Calculations on the C11b FeAl2 (110) surface (t_film = 10.5 Å) with DFT (LDA) (remark: doubtful: it includes the strain energy of another functional's geometry) yield a surface energy of 2.20 J/m2. With rigid-ion Morse (force field), we obtain for a (001) slab of ZnSnO3 (zinc metastannate) (space group C2/m) (t_film = 17.7 Å) a surface energy of 1.07 J/m2.